First-principles data

Task: estimate the ωB97M-V//ωB97X-D3(BJ) result for the gas-phase dissociative electron attachment e⁻ + SrH2 → SrH⁻ + H (remark: not checked against measurements).
Answer: thermochemical threshold at 0 K 1.67 eV

Task: estimate the B2GP-PLYP-D3(BJ)//ωB97X-D3(BJ) result for the gas-phase dissociative ionization e⁻ + AlH(OEt) → Al(OEt)⁺ + H + 2 e⁻ (remark: not checked against measurements).
Answer: thermochemical threshold at 0 K 9.94 eV

Task: estimate the CCSD(T)//ωB97X-D3(BJ) result for the electron-induced cleavage of a free Ru(CO)3(N2) molecule into neutral Ru(CO)3, the N2⁺ fragment ion and 2 outgoing electrons (remark: not checked against measurements; some of this molecule's thresholds have a large triples correction).
Answer: thermochemical threshold at 0 K 16.42 eV

Task: estimate the r2SCAN-D4//ωB97X-D3(BJ) result for the reaction SiClI2(g) + e⁻ → SiClI⁻(g) + I(g) (remark: not checked against measurements).
Answer: thermochemical threshold at 0 K 0.11 eV

Q: What does B2GP-PLYP-D3(BJ)//ωB97X-D3(BJ) give for the gas-phase dissociative electron attachment e⁻ + SiH2(OEt) → SiH2⁻ + OEt (remark: not checked against measurements; a structure keeps a stray imaginary mode)?
A: The thermochemical threshold at 0 K is 2.78 eV.

Q: What does r2SCAN-D4//ωB97X-D3(BJ) give for the gas-phase ion-pair formation e⁻ + TaCl4(NHMe) → TaCl4⁻ + NHMe⁺ (rearranged) + e⁻ (remark: not checked against measurements; a ground state's spin is unsure)?
A: The thermochemical threshold at 0 K is 7.86 eV.

Task: estimate the ωB97M-V//ωB97X-D3(BJ) result for the gas-phase dissociative ionization e⁻ + MoCl4(OMe) → MoCl4 + OCH3⁺ (rearranged) + 2 e⁻ (remark: not checked against measurements).
Answer: thermochemical threshold at 0 K 9.29 eV

Q: What does ωB97M-V//ωB97X-D3(BJ) give for the gas-phase dissociative electron attachment e⁻ + Pt(PF3) → Pt + PF3⁻ (remark: not checked against measurements; unsure, as CCSD(T) disagrees; includes a large, rough spin-orbit shift; a ground state's spin is unsure)?
A: The thermochemical threshold at 0 K is 2.98 eV.

Task: estimate the r2SCAN-D4//ωB97X-D3(BJ) result for the gas-phase reaction e + SiOI → SiI + O⁺ + 2e (remark: not checked against measurements).
Answer: thermochemical threshold at 0 K 19.52 eV

Q: What does PBE0-D3(BJ)//ωB97X-D3(BJ) give for O⁻ production by DEA to gas-phase IrOI with IrI as the neutral fragment (remark: not checked against measurements; a ground state's spin is unsure)?
A: The thermochemical threshold at 0 K is 3.41 eV.

Q: What does r2SCAN-D4//ωB97X-D3(BJ) give for the gas-phase dissociative ionization e⁻ + RhCp(CNMe) → Rh(CNMe) + Cp⁺ + 2 e⁻ (CNMe: methyl isocyanide) (remark: not checked against measurements; a ground state's spin is unsure)?
A: The thermochemical threshold at 0 K is 11.25 eV.

Task: estimate the B2GP-PLYP-D3(BJ)//ωB97X-D3(BJ) result for the gas-phase dissociative ionization e⁻ + GeH3(NHtBu) → GeH3 + NHtBu⁺ (rearranged) + 2 e⁻ (remark: not checked against measurements).
Answer: thermochemical threshold at 0 K 8.27 eV

Task: estimate the ωB97M-V//ωB97X-D3(BJ) result for the gas-phase dissociative electron attachment e⁻ + Hf(OtBu)3 → Hf(OtBu)2⁻ + OtBu (remark: not checked against measurements).
Answer: thermochemical threshold at 0 K 4.74 eV

Task: estimate the r2SCAN-D4//ωB97X-D3(BJ) result for the gas-phase dissociative ionization e⁻ + GaH3(CO) → GaH2(CO) + H⁺ + 2 e⁻ (remark: not checked against measurements).
Answer: thermochemical threshold at 0 K 16.50 eV

Task: estimate the B2GP-PLYP-D3(BJ)//ωB97X-D3(BJ) result for the gas-phase dissociative electron attachment e⁻ + CoCl(OH) → CoCl + OH⁻ (remark: not checked against measurements; spin-contaminated; an electronic state is unsure).
Answer: thermochemical threshold at 0 K 2.79 eV

Q: What does ωB97M-V//ωB97X-D3(BJ) give for the gas-phase ion-pair formation e⁻ + MeCp → C6H6⁺ (SMILES CC1=CC=C[C]1) + H⁻ + e⁻ (parent molecule: methylcyclopentadienyl radical) (remark: not checked against measurements; a ground state's spin is unsure)?
A: The thermochemical threshold at 0 K is 12.25 eV.

Q: What does B2GP-PLYP-D3(BJ)//ωB97X-D3(BJ) give for the ionizing collision of an electron with a free FeF molecule yielding Fe + F⁺ + 2e (remark: not checked against measurements; a ground state's spin is unsure)?
A: The thermochemical threshold at 0 K is 21.96 eV.

Task: estimate the B2GP-PLYP-D3(BJ)//ωB97X-D3(BJ) result for the H⁻ + C2F3⁺ ion-pair channel of gas-phase C2HF3 under electron impact (parent molecule: trifluoroethylene) (remark: not checked against measurements; a ground state's spin is unsure).
Answer: thermochemical threshold at 0 K 14.40 eV

Task: estimate the CCSD(T)//ωB97X-D3(BJ) result for the gas-phase dissociative ionization e⁻ + BiMe3 → BiMe2 + CH3⁺ + 2 e⁻ (remark: not checked against measurements).
Answer: thermochemical threshold at 0 K 11.95 eV

Task: estimate the PBE0-D3(BJ)//ωB97X-D3(BJ) result for the reaction CoBr3(g) + e⁻ → CoBr2⁻(g) + Br(g) (remark: not checked against measurements).
Answer: thermochemical threshold at 0 K -1.06 eV

Task: estimate the ωB97M-V//ωB97X-D3(BJ) result for ion-pair production in the gas phase (e + GaH3(OH2) → H2O⁺ + GaH3⁻ + e) (remark: not checked against measurements).
Answer: thermochemical threshold at 0 K 12.68 eV

Task: estimate the B2GP-PLYP-D3(BJ)//ωB97X-D3(BJ) result for the AsH(OH)⁺ + H + 2e⁻ channel in electron ionization of gaseous AsH2(OH) (remark: not checked against measurements).
Answer: thermochemical threshold at 0 K 11.11 eV

Task: estimate the r2SCAN-D4//ωB97X-D3(BJ) result for the gas-phase dissociative electron attachment e⁻ + Zn(CH2tBu)Cl → ZnCl + CH2tBu⁻ (remark: not checked against measurements).
Answer: thermochemical threshold at 0 K 2.95 eV

Q: What does B2GP-PLYP-D3(BJ)//ωB97X-D3(BJ) give for the gas-phase dissociative ionization e⁻ + BMe2(OH2) → BMe2 + H2O⁺ + 2 e⁻ (remark: not checked against measurements)?
A: The thermochemical threshold at 0 K is 12.62 eV.